| formula | system | functional | remark | result |
|---|---|---|---|---|
| Ag at the Σ3 (111)[1-10] symmetric tilt grain boundary in fcc Rh | one solute atom per 0.75 nm² | PBEsol | the same calculation in r2SCAN missed its lab check | E<sub>seg</sub> at the most favorable segregation site, relative to a substitutional site in bulk Rh (negative if bound) -0.09 eV |
| Ni at the Rh/TaN coincidence phase boundary, (111) plane of Rh against the Ta-terminated (0001) plane of WC-type TaN | solute replacing Rh, d = 1.3 Å from the interface plane, solute density 1/1.00 nm⁻², coincidence cell 16:13, twist 13.9°, ε(TaN) = 1.5%, 1.5% | r²SCAN | not checked against measurements; an idealized interface, with no sites tried inside the TaN | segregation energy from substitutional solution in bulk rhodium (negative when the solute is bound) -0.19 eV |
| interfacial Ni in the Rh(111)/N-TiN(111) coincidence interface (N-terminated TiN) | solute occupying the most open Rh site, one per 1.00 nm², surface cells matched 16:13, rotated by 13.9°, TiN strained -0.4% and -0.4% | r²SCAN | not checked against measurements; an idealized interface, with no sites tried inside the TiN | segregation energy from substitutional solution in bulk rhodium (negative when the solute is bound) -0.06 eV |
| interfacial P in the Rh(111)/SiO<sub>2</sub>(0001) coincidence interface (crystalline SiO<sub>2</sub>, α-quartz structure, O-terminated) | A = 0.81 nm² per solute, coincidence lattice of 13:4 surface meshes, azimuthal rotation 13.9°, SiO<sub>2</sub> strained by -1.5% and -1.5% | RPBE | not checked against measurements; an idealized interface, with no sites tried inside the SiO2; a lower, rearranged form isn't counted; may depend strongly on the coverage | E<sub>seg</sub> at the most favorable segregation site, relative to a substitutional site in bulk Rh (negative if bound) -1.59 eV |
| Co at the coincidence interface of Rh(111) with Ti(0001) | one solute atom per 1.00 nm², matched at 16:13 surface cells, rotated by 13.9°, Ti strained by 1.6% and 1.6% | RPBE | not checked against measurements; an idealized interface, with no sites tried inside the Ti; a lower structure may exist | E<sub>seg</sub> at the most favorable segregation site, relative to a substitutional site in bulk Rh (negative if bound) -0.05 eV |
| Ag at the Rh(111)/α-Al<sub>2</sub>O<sub>3</sub>(0001) coincidence interface with Al-terminated α-Al<sub>2</sub>O<sub>3</sub> | A = 0.75 nm² per solute, coincidence lattice of 3:1 surface meshes, azimuthal rotation 30°, Al<sub>2</sub>O<sub>3</sub> strained by -2.2% and -2.2% | r²SCAN | not checked against measurements; an idealized interface, with no sites tried inside the Al2O3; the cell's two interfaces act on each other across the thin layer; the host has moments that may be an artifact | E<sub>seg</sub> at the most favorable segregation site, relative to a substitutional site in bulk Rh (negative if bound) -0.35 eV |
| Zn at the coincidence interface of Rh(111) with Si-terminated 3C-SiC(111) | one solute atom per 0.75 nm², matched at 4:3 surface cells, rotated by 30°, SiC strained by 0.7% and 0.7% | r²SCAN | not checked against measurements; an idealized interface, with no sites tried inside the SiC | E<sub>seg</sub> at the most favorable segregation site, relative to a substitutional site in bulk Rh (negative if bound) -0.17 eV |